Calculated properties

a ferroelectric Pca2_1 Hf₀.₅Zr₀.₅O₂(001) film sandwiched between W(110) electrodes under short-circuit conditions (8 cation planes thick, ordered alloy, bcc W strained to fit the film, abrupt single-domain model, polarization counted from cubic fluorite, with Zr in place of all the outermost cations at its top interface, polarized toward the top interface, at the interface that the polarization points away from) was studied in r2SCAN+rVV10 (remark: not checked against measurements), where its area-normalised count of contacts from film hafnium to electrode tungsten equals 15.1 per nm², its d_min(Hf_film–W_electrode) equals 2.95 Å and its mean interfacial bond length between film Hf and electrode W equals 3.52 Å.